First-principles data

α-quartz SiO2, C-on-Si substitution adjacent to an interstitial Li atom, global-minimum configuration found for each charge state; HSE06 (remark: not checked against measurements); shift of the defect formation energy on -1.5% hydrostatic volume change, q = +1, Fermi level pinned at the valence band maximum -98 meV; shift of the defect formation energy on +1.5% hydrostatic volume change, q = +1, Fermi level pinned at the valence band maximum 103 meV; ΔE_form (-2% biaxial strain, (001) plane, q = +1, E_F at VBM) -216 meV; ΔE_form (+2% biaxial strain, (001) plane, q = +1, E_F at VBM) 246 meV; change in defect formation energy at -1% strain under uniaxial stress along [100] for charge state +1, most favorable orientation, Fermi level at the VBM -65 meV; change in defect formation energy at +1% strain under uniaxial stress along [100] for charge state +1, most favorable orientation, Fermi level at the VBM 41 meV
amorphous indium gallium oxide with an atomic In:Ga ratio of 1:2, O atom (bonded to 1 In and 2 Ga; 2.61 Å from the defect) at an O vacancy holding one H (charge +1; as H on metal; the missing O was bonded to 1 In and 3 Ga; nearest metals Ga at 1.9 Å, Ga at 1.9 Å, Ga at 2.4 Å, In at 2.7 Å and Ga at 3.2 Å); r2SCAN (remark: not checked against measurements; a learned potential made the glass; without the cell's charged background, about 0.2 eV higher per unit of positive charge; with the core hole its sign may differ); initial-state O 1s core-level shift (CLS) from the mean O binding energy in the defect-free film 0.58 eV; initial-state chemical shift of the O 1s XPS binding energy from the same atom's defect-free value 0.42 eV
loss of N(CH3)3 from surface-bound AlH3(N(CH3)3), giving AlH3* + N(CH3)3*, on Al/Ru-terminated RuAl(110); rev-vdW-DF2 (remark: this method puts whole depositions too far uphill); Δ_rE for separately adsorbed species 0.11 eV
surface reaction CH3CH(CH3)OH(ads) → CH3CH(CH2)OH(ads) + H(ads) on Cp-covered Mo(110) (2.3 Cp nm⁻²), A = 1.75 nm²; optB88-vdW//rev-vdW-DF2 (remark: the same calculation in rev-vdW-DF2 missed its lab check on clean surfaces' barriers; the clean surface's cell may differ in width); change in transition-state energy from the clean surface, with both energies relative to the gas 0.23 eV
added chlorine atom in amorphous Ta50Si20N30, no ZPVE, mean of per-cell values; r2SCAN (remark: not checked against measurements; a site's energy may be too low, if the glass itself settled; a most stable site has a host atom moved to another place, and a lower one may have been missed; a lower path may have been missed; the glass itself settled at a site, which makes this unsure; the chain of hops may not join up in DFT; for H in metallic glasses such barriers are mostly above the measured ones; a learned potential made the glass); E_a,diff 4.13 eV
aqueous oxidation of the Ge-Ge bond of Ge(OGeH3)(GeH3)2-GeH3 (a cluster model of germanium under its native oxide) by peracetic acid, 3 extra explicit H2O, [etchant] = 1 M, multistep oxidation pathway; ωB97M-V/SMD//B3LYP-D4 (remark: this method missed its lab check); Gibbs free energy of association of the separated reactants into the reactant complex at 25 °C 16.9 kJ/mol; Gibbs free energy of the first transition state (Ge-O bond formation) relative to the separated reactants at 25 °C 78.8 kJ/mol; ΔG_IM relative to the sum of the isolated reactants (adduct intermediate, T = 25 °C) 20.3 kJ/mol; Gibbs free energy of the product complex relative to the separated reactants at 25 °C -359.6 kJ/mol
β-Ga2O3, S-on-O substitution adjacent to a Ga vacancy defect, mean bond lengths 1.84 Å to the 4 O neighbours of the Ga site and 1.87 Å to the 3 Ga neighbours of the O site, net magnetization 0 μB at charge +1 and 1 μB at charge 0; DD-r2SCAN + one-dimensional multiphonon theory with HSE06 coupling (remark: one charge is never the lowest (negative U); the same atoms are lower as another defect; a lower electronic state was found; it has rearranged away from the named sites; the host also self-traps holes; such values missed their lab check badly, and real capture can be far faster); hole capture cross section by direct multiphonon emission at 300 K for the defect in charge state 0 2.4e-21 cm²
the aqueous cleavage of the Si-Si bond of Si(OSiH3)(SiH3)(OH)-SiH3 (a cluster model of silicon with oxygen) by F⁻, 3 further explicit waters, etchant at 1 mol/L, associative path; LC-ωPBE-D3(BJ)/SMD//B3LYP-D4 (remark: this method missed its lab check; no saddle was found, so a constrained structure stands in for it; in ωB97M-V/SMD it lies below a neighboring minimum, so is no barrier from that side); Gibbs free energy of the first transition state (Si-F bond formation) relative to the separated reactants at 25 °C 34.0 kJ/mol
trigonal Ni2Al3 (P-3m1), randomly placed interstitial O atoms, 6.0 per 100 lattice sites, begun near sites of Ni, with those atoms pushed between the sites instead, atoms at rest, averaged over directions; LDA + Kubo-Greenwood on PBEsol geometries (remark: not checked against measurements; not fully relaxed); residual (zero-temperature) resistivity 104 micro-ohm cm; concentration-normalised residual resistivity of the defects 17 μΩ cm per % of sites
hexagonal TaN (P-6m2), Cl trapped at a vacancy of N, Cl neighbouring 6 Ta and 8 N, vacancy creation included, Cl from HCl precursor giving off H2, N removed to its elemental phase; r2SCAN+rVV10 on rescaled r2SCAN geometries (remark: not checked against measurements); solution energy E_sol excluding zero-point energy 6.64 eV; dissolution energy with r2SCAN zero-point correction 6.67 eV
third intermediate of the F⁻ wet etch step cutting the Si-O bond of the SiO2 cluster Si(OH)F2-OSiH3, 4 further explicit waters, etchant at 1 mol/L, associative path; at this point: adduct; B3LYP-D4/C-PCM; Si–O_LG distance (LG: leaving group) 1.813 angstrom
pre-reaction complex of the gas-phase ligand exchange Si(CH3)(OCH3)3 + Al(CH3)3 → Si(CH3)2(OCH3)2 + Al(CH3O)(CH3)2, singlet state; r2SCAN-D4//ωB97X-D3(BJ) (remark: not checked against measurements); H − H(separated reactants) at 298 K -81.1 kJ/mol
amorphous indium zinc oxide with an atomic In:Zn ratio of 5:1, O atom (bonded to 1 In and 3 Zn; 2.88 Å from the defect) at an O vacancy holding one H (charge +1; as H on metal; the missing O was bonded to 2 In and 1 Zn; nearest metals Zn at 1.9 Å, In at 2.2 Å, In at 2.5 Å, Zn at 3.2 Å and In at 3.2 Å); r2SCAN (remark: not checked against measurements; a learned potential made the glass; without the cell's charged background, about 0.2 eV higher per unit of positive charge; with the core hole its sign may differ); initial-state O 1s core-level shift (CLS) from the mean O binding energy in the defect-free film 0.35 eV; initial-state chemical shift of the O 1s XPS binding energy from the same atom's defect-free value 0.08 eV
tetragonal TaAl3 (I4/mmm), D0₂₂ structure, P = 8 GPa held constant, shear system (001)[010], other stresses relaxed, stress and strain taken relative to the state at pressure; r2SCAN (remark: past the first instability in r2SCAN); shortest Ta–Al bond length at peak stress among bonds present in the unstrained crystal 2.61 angstrom; longest Ta-Al distance at maximum stress among pairs that are neighbours in the undeformed lattice 3.43 angstrom; shortest Al–Al bond length at peak stress among bonds present in the unstrained crystal 2.6 angstrom; longest Al–Al bond length at peak stress (bonds as defined in the unstrained crystal) 3.32 angstrom
aqueous reaction H2O2 + H16GeO2Si9 (SMILES O[Si]1(O)[SiH]2[SiH2][SiH]3[SiH2][SiH]([SiH2]2)[SiH2][GeH]1[SiH2]3) → H2O + H16GeO3Si9 (SMILES O[Si]1(O)[O][GeH]2[SiH2][SiH]3[SiH2][SiH]([SiH2][SiH]1[SiH2]3)[SiH2]2), 1 molar in pure water, molecules treated as undissociated, explicit solvent omitted; ωB97M-V/C-PCM//B3LYP-D4 (remark: checked against only a few measurements); Gibbs free energy of reaction at 25 °C -444.9 kJ/mol
β-SiC, B-on-Si substitution adjacent to a B-on-Si substitution, 3C polytype, charge -1, spin 1/2, about Cs symmetry, nucleus: C with 1 B at 1.65 Å and 3 Si at 1.90 to 1.91 Å, 3.14 Å from the atom with the most spin, mean of 2 alike; r2SCAN on HSE06 geometries (remark: in a test radical the isotropic part was over 25% off the all-electron value); A_iso(¹³C) 12.0 MHz; dipolar ¹³C hyperfine coupling constant T (A∥ = a_iso + 2T) 3.33 MHz